YPdAs [Pnma] by r²SCAN with spin–orbit coupling (remark: The undoped crystal's own electrons and holes change the coefficient by 10 μV/K or more up to 10¹⁹ per cm³ at 300 K, up to 10²⁰ at 600 K and up to 10²⁰ at 900 K, and the second set's often at heavier doping and lower temperature too. Those values, of which some even have their sign reversed, hang on the gap, and on giving electrons and holes the same relaxation time. r2SCAN can close a real gap. HSE06 gives these bands a gap of 0.02 eV) → n<sub>i</sub>(300 K) 8.3e+18 per cm³, n<sub>i</sub>(600 K) 4e+19 per cm³, n<sub>i</sub>(900 K) 8.8e+19 per cm³
gallium sesquitelluride [Imm2] by r²SCAN with spin–orbit coupling (remark: The undoped crystal's own electrons and holes change the coefficient by 10 μV/K or more up to 10¹⁸ per cm³ at 600 K and up to 10¹⁹ at 900 K, and the second set's often at heavier doping and lower temperature too. Those values, of which some even have their sign reversed, hang on the gap, and on giving electrons and holes the same relaxation time. r2SCAN usually makes a gap too narrow. HSE06 gives these bands a gap of 0.92 eV) → n<sub>i</sub>(300 K) 7.9e+14 per cm³, n<sub>i</sub>(600 K) 4.7e+17 per cm³, n<sub>i</sub>(900 K) 5.3e+18 per cm³
MgB<sub>2</sub>C<sub>2</sub> [Cmce] by HSE06 with spin–orbit coupling → n<sub>i</sub>(900 K) 2.7e+15 per cm³
Ba2MgP2 [Ibam] by r²SCAN with spin–orbit coupling (remark: The undoped crystal's own electrons and holes change the coefficient by 10 μV/K or more up to 10¹⁸ per cm³ at 900 K, and the second set's often at heavier doping and lower temperature too. Those values hang on the gap, and on giving electrons and holes the same relaxation time. r2SCAN usually makes a gap too narrow. HSE06 gives these bands a gap of 1.27 eV) → n<sub>i</sub>(600 K) 4.5e+15 per cm³, n<sub>i</sub>(900 K) 2.2e+17 per cm³
2H-copper(I) gallium oxide [P6<sub>3</sub>/mmc] by r²SCAN with spin–orbit coupling (remark: The undoped crystal's own electrons and holes change the coefficient by 10 μV/K or more up to 10¹⁸ per cm³ at 900 K, and the second set's often at heavier doping and lower temperature too. Those values hang on the gap, and on giving electrons and holes the same relaxation time. r2SCAN usually makes a gap too narrow. HSE06 gives these bands a gap of 2.44 eV) → n<sub>i</sub>(900 K) 1.1e+17 per cm³
argentic oxide [I4<sub>1</sub>/a] by HSE06 with spin–orbit coupling → n<sub>i</sub>(600 K) 6.3e+16 per cm³, n<sub>i</sub>(900 K) 2.1e+18 per cm³
Nb4AlC3 [P63/mmc] by HSE06 with spin–orbit coupling → n<sub>i</sub>(300 K) 6.2e+21 per cm³, n<sub>i</sub>(600 K) 6.2e+21 per cm³, n<sub>i</sub>(900 K) 6.1e+21 per cm³
ZnSb<sub>2</sub> [P2<sub>1</sub>/c] by r²SCAN with spin–orbit coupling (remark: The undoped crystal's own electrons and holes change the coefficient by 10 μV/K or more up to 10¹⁸ per cm³ at 600 K and up to 10¹⁹ at 900 K, and the second set's often at heavier doping and lower temperature too. Those values hang on the gap, and on giving electrons and holes the same relaxation time. r2SCAN usually makes a gap too narrow. HSE06 gives these bands a gap of 0.80 eV) → n<sub>i</sub>(300 K) 3.1e+14 per cm³, n<sub>i</sub>(600 K) 2.2e+17 per cm³, n<sub>i</sub>(900 K) 2.8e+18 per cm³
SrYCuSe2S [Cmcm] by HSE06 with spin–orbit coupling → n<sub>i</sub>(900 K) 4.5e+14 per cm³
AuRhS2 [R-3m] by HSE06 with spin–orbit coupling → n<sub>i</sub>(900 K) 1.6e+16 per cm³
Zn3In2S6 [P3m1] by HSE06 with spin–orbit coupling → n<sub>i</sub>(600 K) 2.2e+16 per cm³, n<sub>i</sub>(900 K) 4.5e+17 per cm³
zirconium(I) chloride [R-3m] by r²SCAN with spin–orbit coupling (remark: The undoped crystal's own electrons and holes change the coefficient by 10 μV/K or more up to 10²⁰ per cm³ at 300 K, up to 10²⁰ at 600 K and up to 10²¹ at 900 K, and the second set's often at heavier doping and lower temperature too. Those values, of which some even have their sign reversed, hang on the overlap, and on giving electrons and holes the same relaxation time. r2SCAN can close a real gap. HSE06 gives these bands no gap) → n<sub>i</sub>(300 K) 4.1e+20 per cm³, n<sub>i</sub>(600 K) 4.8e+20 per cm³, n<sub>i</sub>(900 K) 5.8e+20 per cm³
SmPdAs [P63mc] by r²SCAN with spin–orbit coupling (remark: The undoped crystal's own electrons and holes change the coefficient by 10 μV/K or more up to 10²⁰ per cm³ at 300 K, up to 10²⁰ at 600 K and up to 10²¹ at 900 K, and the second set's often at heavier doping and lower temperature too. Those values, of which some even have their sign reversed, hang on the overlap, and on giving electrons and holes the same relaxation time. r2SCAN can close a real gap. In the DFT code and without spin-orbit coupling, HSE06 gives these bands no gap) → n<sub>i</sub>(300 K) 4.3e+20 per cm³, n<sub>i</sub>(600 K) 5.3e+20 per cm³, n<sub>i</sub>(900 K) 6.6e+20 per cm³
Sr<sub>2</sub>CuGaO<sub>3</sub>S [P4/nmm] by r²SCAN with spin–orbit coupling (remark: The undoped crystal's own electrons and holes change the coefficient by 10 μV/K or more up to 10¹⁸ per cm³ at 900 K, and the second set's often at heavier doping and lower temperature too. Those values hang on the gap, and on giving electrons and holes the same relaxation time. r2SCAN usually makes a gap too narrow. HSE06 gives these bands a gap of 2.05 eV) → n<sub>i</sub>(600 K) 6.9e+14 per cm³, n<sub>i</sub>(900 K) 5.7e+16 per cm³
potassium chloroaurate [P2<sub>1</sub>/c] by r²SCAN with spin–orbit coupling (remark: The undoped crystal's own electrons and holes change the coefficient by 10 μV/K or more up to 10¹⁸ per cm³ at 900 K, and the second set's often at heavier doping and lower temperature too. Those values hang on the gap, and on giving electrons and holes the same relaxation time. r2SCAN usually makes a gap too narrow. HSE06 gives these bands a gap of 2.59 eV; The holes are so heavy that they may hop rather than move in bands, which the calculation assumes) → n<sub>i</sub>(900 K) 2.9e+16 per cm³
Ba<sub>3</sub>Te<sub>2</sub>Se [Immm] by r²SCAN with spin–orbit coupling → n<sub>i</sub>(900 K) 1.5e+15 per cm³
NaCl-type terbium monophosphide by HSE06 → n<sub>i</sub>(300 K) 2.3e+20 per cm³, n<sub>i</sub>(600 K) 2.4e+20 per cm³, n<sub>i</sub>(900 K) 2.7e+20 per cm³
BiCu<sub>2</sub>AlSe<sub>4</sub> [I-42m] by r²SCAN with spin–orbit coupling (remark: The undoped crystal's own electrons and holes change the coefficient by 10 μV/K or more up to 10¹⁹ per cm³ at 300 K, up to 10²⁰ at 600 K and up to 10²⁰ at 900 K, and the second set's often at heavier doping and lower temperature too. Those values hang on the gap, and on giving electrons and holes the same relaxation time. r2SCAN usually makes a gap too narrow. HSE06 gives these bands a gap of 0.38 eV) → n<sub>i</sub>(300 K) 3.7e+18 per cm³, n<sub>i</sub>(600 K) 3.5e+19 per cm³, n<sub>i</sub>(900 K) 9.7e+19 per cm³
Tl2Hg2PdCl8 [C2/m] by r²SCAN with spin–orbit coupling (remark: The holes are so heavy that they may hop rather than move in bands, which the calculation assumes) → n<sub>i</sub>(900 K) 1.9e+16 per cm³
Ga<sub>3</sub>AsTe<sub>2</sub>Se [Cm] by HSE06 with spin–orbit coupling → n<sub>i</sub>(900 K) 1.2e+16 per cm³
Ge5TeSe4 [C2/m] by HSE06 with spin–orbit coupling → n<sub>i</sub>(300 K) 4e+15 per cm³, n<sub>i</sub>(600 K) 4.2e+17 per cm³, n<sub>i</sub>(900 K) 3.4e+18 per cm³
Sn2SeS [Pmn21] by HSE06 with spin–orbit coupling → n<sub>i</sub>(600 K) 2.4e+15 per cm³, n<sub>i</sub>(900 K) 1.2e+17 per cm³
Ca<sub>3</sub>SnH<sub>2</sub> [Cmcm] by HSE06 with spin–orbit coupling → n<sub>i</sub>(300 K) 5e+14 per cm³, n<sub>i</sub>(600 K) 2.4e+17 per cm³, n<sub>i</sub>(900 K) 2.9e+18 per cm³
BaSrAuP [F-43m] by r²SCAN with spin–orbit coupling (remark: The undoped crystal's own electrons and holes change the coefficient by 10 μV/K or more up to 10¹⁹ per cm³ at 900 K, and the second set's often at heavier doping and lower temperature too. Those values hang on the gap, and on giving electrons and holes the same relaxation time. r2SCAN usually makes a gap too narrow. HSE06 gives these bands a gap of 0.91 eV) → n<sub>i</sub>(600 K) 4.6e+16 per cm³, n<sub>i</sub>(900 K) 1.3e+18 per cm³
Pd3Bi2Se2 [C2/m] by HSE06 with spin–orbit coupling → n<sub>i</sub>(300 K) 1.4e+21 per cm³, n<sub>i</sub>(600 K) 1.5e+21 per cm³, n<sub>i</sub>(900 K) 1.5e+21 per cm³
Zn<sub>2</sub>SiTe<sub>4</sub> [I-42m] by HSE06 with spin–orbit coupling → n<sub>i</sub>(900 K) 2.2e+15 per cm³
ScAsS<sub>3</sub> [Pnma] by r²SCAN with spin–orbit coupling (remark: The undoped crystal's own electrons and holes change the coefficient by 10 μV/K or more up to 10¹⁸ per cm³ at 900 K, and the second set's often at heavier doping and lower temperature too. Those values hang on the gap, and on giving electrons and holes the same relaxation time. r2SCAN usually makes a gap too narrow. HSE06 gives these bands a gap of 1.58 eV) → n<sub>i</sub>(600 K) 8.2e+15 per cm³, n<sub>i</sub>(900 K) 4.3e+17 per cm³
ordered Mg<sub>0.2</sub>Zn<sub>0.8</sub>Te [P3m1] by r²SCAN with spin–orbit coupling → n<sub>i</sub>(900 K) 1e+15 per cm³
stannite copper cadmium germanium selenide by HSE06 with spin–orbit coupling → n<sub>i</sub>(600 K) 4.9e+15 per cm³, n<sub>i</sub>(900 K) 1.5e+17 per cm³
ordered Cd<sub>0.5</sub>Zn<sub>0.5</sub>Se [R3m] by r²SCAN with spin–orbit coupling → n<sub>i</sub>(600 K) 2.6e+14 per cm³, n<sub>i</sub>(900 K) 2.1e+16 per cm³
WMo<sub>2</sub>Te<sub>6</sub> [P3m1] by HSE06 with spin–orbit coupling → n<sub>i</sub>(600 K) 1.7e+16 per cm³, n<sub>i</sub>(900 K) 5.7e+17 per cm³
ZnVAsO<sub>6</sub> [P-31c] by r²SCAN with spin–orbit coupling → n<sub>i</sub>(900 K) 3.3e+16 per cm³